Calculated properties

rVV10 run on SrPbCl6 (R-3m) finished: atomic volume = 34 Å3/atom